Computed values

Calculations on a surface Cu atom (bonded to 2 H and O, and to Si of the adsorbate; 0.3 Å below the adsorbate-free surface's top heavy atom) beside reacted SiH2(NEt2)2 (split into C8H21N2Si (on Cu and O) and H (on Cu)) on bare Cu2O(111) (coverage 0.81 per nm²) with PBEsol ΔSCF on r2SCAN+rVV10 geometries (remark: its lab check passed, but had no case like this; another termination may be more stable; the surface is metastable, as it has a lower form; includes a rearrangement of the slab; other products may be lower; less sure for a transition metal in a compound) yield a ΔE_B(Cu 2p3/2) relative to the substrate line of 0.72 eV.
With PBEsol ΔSCF on r2SCAN+rVV10 geometries, we obtain for a Cu atom (in CHCuO2; bonded to 2 O and C, and to 2 O of the surface) of the adsorbed product of the step O-Cu(hfac)* + HCOOH → O-Cu(O2CH)* + Hhfac (earlier: Cu(hfac)2 binds at O-H and loses hfac as Hhfac) on α-cristobalite SiO₂(101) with 4.9 Q³ silanols/nm² (coverage 0.61 per nm²) (remark: not checked against measurements; the product may have lower forms; less sure, as electrons probably drifted into a level that the hole pulls down; about the mean of a spin-split line; less sure for a transition metal in a compound) a core-level Cu 2p3/2 binding-energy shift (relative to Cu bonded to 2 O and 2 C in gaseous Cu(hfac)(vtms)) of 0.04 eV.